DFT results

r2SCAN meta-GGA run on Co2NiPt3 (C2/m) finished: net spin moment = 1.01 μB/atom
HSE06 hybrid DFT run on HgInAlTe4 (I-4) finished: net spin moment = 0.00 μB/atom
r2SCAN meta-GGA run on KPt8Si8 (P422, tetragonal) finished: net spin moment = 0.00 μB/atom
r2SCAN meta-GGA run on Ni4Al3Si (R3, rhombohedral) finished: net spin moment = 0.00 μB/atom
r2SCAN meta-GGA run on AgAu2V3O12 (C2/c, monoclinic) finished: net spin moment = 0.00 μB/atom
GGA-PBEsol run on SrCaY8Th2C15 (P2/m, monoclinic) finished: net spin moment = 0.00 μB/atom
r2SCAN+D4 run on BiGeSe2I (P63mc, hexagonal) finished: net spin moment = 0.00 μB/atom
r2SCAN+U run on Ba2CuTeO6 (I4/mmm, tetragonal) finished: net spin moment = 0.00 μB/atom